Simulation summary

formula & case & functional & remark & result \\
\hline
amorphous In-Zn oxide (In:Zn = 1:5) & O atom (bonded to 3 Zn; to 4 Zn without the defect; 3.37 Å from the defect) at an O vacancy holding one H (charge -1; as H on metal; the missing O was bonded to 4 Zn; nearest metals Zn at 1.8 Å, Zn at 1.9 Å, Zn at 2.4 Å, Zn at 2.6 Å and Zn at 3.2 Å) & LAK on r2SCAN geometries & such values missed their lab check; a learned potential made the glass; it may ionize in a larger cell; metals trap two of the electrons, and in HSE06 such forms are almost never as stable as charge +1; the sign means little, as η is near 1 & ¹⁷O quadrupole coupling constant (C_Q) -2.74 MHz \\
amorphous multicomponent oxide with In, Ga and Zn cations in a mole ratio of 2:1:1 & O atom (bonded to 1 In, 1 Ga and 2 Zn; 3.05 Å from the defect) at an O vacancy holding one H (charge +1; as H on metal; the missing O was bonded to 2 In and 2 Zn; nearest metals Zn at 2.0 Å, In at 2.2 Å, In at 2.2 Å, Zn at 2.5 Å and Zn at 3.5 Å) & LAK on r2SCAN geometries & such values missed their lab check; a learned potential made the glass & ¹⁷O quadrupole coupling constant (C_Q) -1.01 MHz \\
amorphous InGaZnO4 (cooled at 270 K/ps) & O atom (bonded to 2 In, 1 Ga and 1 Zn at 1.88 to 2.21 Å), defect-free, quenched sample 8 & LAK on r2SCAN geometries & such values missed their lab check; a learned potential made the glass & ¹⁷O quadrupole coupling constant (C_Q) -3.08 MHz \\
amorphous multicomponent oxide with In, Ga and Zn cations in a mole ratio of 5:1:3 & O atom (bonded to 4 In at 2.15 to 2.30 Å), defect-free, quenched sample 1 & HSE06 on r2SCAN geometries & such values missed their lab check; a learned potential made the glass & ¹⁷O quadrupole coupling constant (C_Q) 2.78 MHz \\
amorphous multicomponent oxide with In, Ga and Zn cations in a mole ratio of 1:3:6 & O atom (bonded to 1 In and 3 Zn; 3.24 Å from the defect) at an O vacancy holding one H (charge +1; as H on metal; the missing O was bonded to 1 In, 1 Ga and 1 Zn; nearest metals Ga at 2.0 Å, Zn at 2.3 Å, In at 2.7 Å, Zn at 3.3 Å and Zn at 3.5 Å) & HSE06 on r2SCAN geometries & such values missed their lab check; a learned potential made the glass; includes a lasting rearrangement of the glass & ¹⁷O quadrupole coupling constant (C_Q) 2.33 MHz \\
amorphous multicomponent oxide with In, Ga and Zn cations in a mole ratio of 1:3:2 & O atom (bonded to 1 In, 1 Ga and 1 Zn at 1.81 to 2.11 Å) (the higher in coupling of 2 such), defect-free, quenched sample 7 & LAK on r2SCAN geometries & such values missed their lab check; a learned potential made the glass & ¹⁷O quadrupole coupling constant (C_Q) 5.61 MHz \\
amorphous multicomponent oxide with In, Ga and Zn cations in a mole ratio of 1:1:4 & O atom (bonded to 1 Ga and 3 Zn; 2.93 Å from the defect) at an O vacancy holding one H (charge +1; as H on metal; the missing O was bonded to 1 In and 3 Zn; nearest metals Zn at 1.9 Å, Zn at 1.9 Å, Zn at 1.9 Å, In at 2.4 Å and Zn at 3.4 Å) & r²SCAN & such values missed their lab check; a learned potential made the glass & ¹⁷O quadrupole coupling constant (C_Q) -2.53 MHz; EFG tensor asymmetry 0.75 \\
amorphous In-Ga-Zn oxide (In:Ga:Zn = 2:1:2) & O atom (bonded to 2 Ga and 1 Zn; 2.57 Å from the defect) at interstitial H (charge -1; as a hydroxyl; nearest metals Zn at 2.5 Å, In at 2.7 Å, Ga at 2.7 Å, Ga at 2.9 Å and Ga at 3.0 Å) & HSE06 on r2SCAN geometries & such values missed their lab check; a learned potential made the glass; it may ionize in a larger cell; metals trap two of the electrons, and in HSE06 such forms are almost never as stable as charge +1; includes a lasting rearrangement of the glass & ¹⁷O quadrupole coupling constant (C_Q) 4.96 MHz \\
amorphous In-Ga oxide (In:Ga = 1:1) & O atom (bonded to 2 In and 2 Ga; 3.60 Å from the defect) at an O vacancy (charge +2; the missing O was bonded to 1 In and 2 Ga; nearest metals Ga at 1.8 Å, In at 2.3 Å, Ga at 2.7 Å, Ga at 2.8 Å and In at 3.2 Å) & r²SCAN & such values missed their lab check; a learned potential made the glass; includes a lasting rearrangement of the glass & ¹⁷O quadrupole coupling constant (C_Q) 2.51 MHz; EFG tensor asymmetry 0.70 \\
amorphous multicomponent oxide with In, Ga and Zn cations in a mole ratio of 4:2:3 & O atom (bonded to 1 In and 3 Zn; 3.90 Å from the defect) at an O vacancy (charge +2; the missing O was bonded to 3 In and 1 Ga; nearest metals In at 2.0 Å, In at 2.4 Å, In at 2.7 Å, Ga at 2.9 Å and In at 3.2 Å) & LAK on r2SCAN geometries & such values missed their lab check; a learned potential made the glass & ¹⁷O quadrupole coupling constant (C_Q) -2.11 MHz \\
amorphous gallium-zinc oxide (5:1 Ga:Zn) & O atom (bonded to 3 Ga and 1 Zn; 2.67 Å from the defect) at an O vacancy holding one H (charge -1; as H on metal; the missing O was bonded to 3 Ga; nearest metals Ga at 1.5 Å, Ga at 1.7 Å, Ga at 2.1 Å, Ga at 3.2 Å and Ga at 3.4 Å) & HSE06 on r2SCAN geometries & such values missed their lab check; a learned potential made the glass; metals trap two of the electrons, and in HSE06 such forms are almost never as stable as charge +1 & ¹⁷O quadrupole coupling constant (C_Q) 4.43 MHz \\
amorphous multicomponent oxide with In, Ga and Zn cations in a mole ratio of 1:4:1 & O atom (bonded to 3 Ga at 1.85 to 1.89 Å), defect-free, quenched sample 1 & r2SCAN with semicore states & such values missed their lab check; a learned potential made the glass & ¹⁷O quadrupole coupling constant (C_Q) 4.95 MHz \\
amorphous multicomponent oxide with In, Ga and Zn cations in a mole ratio of 3:1:1 & O atom (bonded to 2 In, 1 Ga and 1 Zn at 1.84 to 2.23 Å), defect-free, quenched sample 4 & r2SCAN with semicore states & such values missed their lab check; a learned potential made the glass & ¹⁷O quadrupole coupling constant (C_Q) 2.63 MHz \\
amorphous indium-zinc oxide (2:1 In:Zn) & O atom (bonded to 3 In and 2 Zn at 2.11 to 2.32 Å), defect-free, quenched sample 1 & LAK on r2SCAN geometries & such values missed their lab check; a learned potential made the glass; the sign means little, as η is near 1 & ¹⁷O quadrupole coupling constant (C_Q) 1.86 MHz \\
amorphous multicomponent oxide with In, Ga and Zn cations in a mole ratio of 4:1:1 & O atom (bonded to 3 In and 1 Zn; 2.46 Å from the defect) at an O vacancy holding two H (charge +2; as one H on metal and a hydroxyl; the missing O was bonded to 3 In and 1 Ga; nearest metals In at 2.2 Å, In at 2.2 Å, In at 2.3 Å, Ga at 2.4 Å and In at 3.1 Å) & HSE06 on r2SCAN geometries & such values missed their lab check; a learned potential made the glass & ¹⁷O quadrupole coupling constant (C_Q) 3.60 MHz \\
amorphous indium-gallium oxide (2:1 In:Ga) & O atom (bonded to 1 In and 3 Ga; 3.92 Å from the defect) at an O vacancy holding one H (charge +1; as H on metal; the missing O was bonded to 2 In and 1 Ga; nearest metals Ga at 1.9 Å, In at 2.0 Å, In at 2.1 Å, Ga at 3.4 Å and In at 3.6 Å) & HSE06 on r2SCAN geometries & such values missed their lab check; a learned potential made the glass & ¹⁷O quadrupole coupling constant (C_Q) 2.57 MHz \\
amorphous multicomponent oxide with In, Ga and Zn cations in a mole ratio of 2:2:1 & O atom (bonded to 3 In; 3.91 Å from the defect) at interstitial H (charge -1; as H on metal; nearest metals In at 1.9 Å, In at 2.0 Å, In at 2.2 Å, Zn at 2.9 Å and Ga at 3.2 Å) & LAK on r2SCAN geometries & such values missed their lab check; a learned potential made the glass; usually not the lowest form at this charge & ¹⁷O quadrupole coupling constant (C_Q) 3.94 MHz \\
a-Ga₂O₃ & O atom (bonded to 4 Ga; 2.77 Å from the defect) at interstitial H (charge -1; as a hydroxyl; nearest metals Ga at 2.5 Å, Ga at 2.5 Å, Ga at 2.6 Å, Ga at 2.7 Å and Ga at 2.7 Å) & HSE06 on r2SCAN geometries & such values missed their lab check; a learned potential made the glass; metals trap two of the electrons, and in HSE06 such forms are almost never as stable as charge +1; includes a lasting rearrangement of the glass & ¹⁷O quadrupole coupling constant (C_Q) -4.36 MHz \\
amorphous multicomponent oxide with In, Ga and Zn cations in a mole ratio of 10:1:1 & O atom (bonded to 3 In and 1 Zn; 3.14 Å from the defect) at an O vacancy holding one H (charge +1; as H on metal; the missing O was bonded to 4 In; nearest metals In at 2.2 Å, In at 2.2 Å, In at 2.5 Å, In at 3.1 Å and Zn at 3.4 Å) & r²SCAN & such values missed their lab check; a learned potential made the glass & ¹⁷O quadrupole coupling constant (C_Q) 2.06 MHz; EFG tensor asymmetry 0.79 \\
amorphous indium-zinc oxide (1:1 In:Zn) & O atom (bonded to 2 In and 2 Zn; 2.25 Å from the defect) at an O vacancy holding two H (charge +2; as one H on metal and a hydroxyl; the missing O was bonded to 4 In; nearest metals In at 1.9 Å, In at 2.2 Å, In at 2.3 Å, In at 2.3 Å and Zn at 3.5 Å) & HSE06 on r2SCAN geometries & such values missed their lab check; a learned potential made the glass & ¹⁷O quadrupole coupling constant (C_Q) 4.59 MHz \\
amorphous multicomponent oxide with In, Ga and Zn cations in a mole ratio of 1:1:2 & O atom (bonded to 2 In and 2 Zn at 1.97 to 2.18 Å), defect-free, quenched sample 1 & r²SCAN & such values missed their lab check; a learned potential made the glass & ¹⁷O quadrupole coupling constant (C_Q) -1.23 MHz; EFG tensor asymmetry 0.69 \\
amorphous multicomponent oxide with In, Ga and Zn cations in a mole ratio of 2:1:3 & O atom (bonded to 1 In and 3 Zn; to 3 Zn without the defect; 3.84 Å from the defect) at an O vacancy holding one H (charge -1; as H on metal; the missing O was bonded to 1 In, 1 Ga and 2 Zn; nearest metals In at 1.9 Å, Ga at 1.9 Å, Zn at 2.4 Å, Zn at 2.4 Å and Zn at 3.4 Å) & LAK on r2SCAN geometries & such values missed their lab check; a learned potential made the glass; it may ionize in a larger cell; metals trap two of the electrons, and in HSE06 such forms are almost never as stable as charge +1 & ¹⁷O quadrupole coupling constant (C_Q) -2.56 MHz \\
amorphous indium-gallium oxide (1:2 In:Ga) & O atom (bonded to 2 In and 2 Ga; 3.62 Å from the defect) at interstitial H (charge +1; as a hydroxyl; nearest metals Ga at 2.3 Å, In at 2.5 Å, Ga at 2.7 Å, Ga at 2.8 Å and In at 3.1 Å) & r²SCAN & such values missed their lab check; a learned potential made the glass & ¹⁷O quadrupole coupling constant (C_Q) 2.57 MHz; EFG tensor asymmetry 0.76 \\
amorphous In-Ga-Zn oxide (In:Ga:Zn = 2:3:1) & O atom (bonded to 2 Ga and 1 Zn; 1.90 Å from the defect) at interstitial H (charge +1; as a hydroxyl; nearest metals Ga at 2.4 Å, Ga at 2.5 Å, Ga at 2.8 Å, Ga at 2.8 Å and In at 3.2 Å) & r²SCAN & such values missed their lab check; a learned potential made the glass & ¹⁷O quadrupole coupling constant (C_Q) -3.79 MHz; EFG tensor asymmetry 0.88 \\